DFT results

orthorhombic Mg2ZnSiO5 in Cmme / SevenNet-l3i5 (machine-learned potential) / Debye temperature from elastic constants: 616.7 K